DFT results

Compound	Symmetry	System	Method	Remark	Result
SiC	F-43m	gallium on the silicon sublattice at the C-core 30° Shockley partial dislocation, Burgers vector 1/6⟨112⟩, line along ⟨110⟩, glide plane (111), core structure: glide set, with its core atoms paired along the line, one defect per 12.3 Å of line	dielectric-dependent r2SCAN hybrid on r2SCAN geometries	the same calculation in r2SCAN missed its lab check in Si	binding energy to the dislocation in charge state -1 (positive = attractive) 0.45 eV
MgZnO2:Zr (space group Pmc2₁) with Zr substituting 6.25% of Mg, [Zr_Mg] = 1.3×10²¹ cm⁻³	-	ordered alloy, periodically repeated neutral dopants, lattice constants fixed at the undoped r2SCAN values, no SOC	LAK on r2SCAN geometries	the same calculation in HSE06 missed its lab check	Fermi level position with respect to the valence band edge (E_F − E_v) 4.335 eV; optical band gap widening 1.507 eV; conduction-electron optical mass m_opt 0.613 mₑ; bare plasma energy 2.44 eV